HgCd₂MgSe₄ (#156) | HSE06 | cell length a 4.326 Å | c-axis length 14.06 Å | mass per unit volume 5.580 g/cm³ | mean NN distance 2.632 Å
GaCuSi₂O₆ (#146) | rSCAN | calculated direct gap E_g,dir 0.918 eV